- La<sub>3</sub>YTeSe<sub>3</sub>At<sub>4</sub> (space group Cm): HSE06+D3(BJ) volume 37 Å³ per atom